{"formula": "hexagonal vanadium aluminium carbide", "sg": "P6_3/mmc", "case": "MAX-phase structure, in tension along [0001], other stresses relaxed", "xc": "r2SCAN meta-GGA", "transverse strain ε_[2-1-10] under an applied tensile strain of 15% [%]": -1.9, "transverse strain ε_[2-1-10] under an applied tensile strain of 17.5% [%]": -2.0, "transverse strain ε_[2-1-10] under an applied tensile strain of 20% [%]": -2.1, "transverse strain ε_[2-1-10] under an applied tensile strain of 22.5% [%]": -2.1, "transverse strain ε_[2-1-10] under an applied tensile strain of 25% [%]": -2.1}
{"formula": "amorphous Ga-Zn oxide (Ga:Zn = 1:1)", "case": "Ga atom (neighbours O at 1.86, 1.86, 1.88 and 2.04 Å; H at 1.77 Å; nearest metal Ga at 2.79 Å; 1.77 Å from the defect) at an O vacancy holding two H (charge +2; as one H on metal and a hydroxyl; the missing O was bonded to 2 Ga and 1 Zn; nearest metals Ga at 1.7 Å, Ga at 1.9 Å, Zn at 2.3 Å, Zn at 2.7 Å and Ga at 3.4 Å)", "xc": "r2SCAN meta-GGA", "remark": "such values missed their lab check; a learned potential made the glass", "gallium-71 quadrupolar coupling C_Q [MHz]": 13.2, "η (EFG)": 0.84}
{"formula": "bare (001) surface of C54-TiSi2", "case": "surface Ti atom (bonded to H and 7 Si, and to B of the adsorbate; level with the adsorbate-free surface's top heavy atom) beside intact adsorbed BH3, coverage 0.64 per nm²", "xc": "r2SCAN ΔSCF on r2SCAN+rVV10 geometries", "remark": "its lab check passed, but had no case like this; the thin slab distorts; the surface is metastable, as it has a lower form; its calibration, in a metal, may not carry over; a bond of the surface opens", "Ti 2p3/2 core-level binding energy relative to E_F (calibrated against one experimental peak) [eV]": 453.89}
{"formula": "Nb", "sg": "Im-3m", "case": "interstitial C at the 1/2⟨111⟩ screw dislocation, Burgers vector 1/2⟨111⟩, line along ⟨111⟩, one defect per 8.5 Å of line", "xc": "DFT (PBEsol)", "remark": "the same calculation in r2SCAN missed its lab check in other metals", "binding energy to the dislocation (positive = attractive) [eV]": 0.20}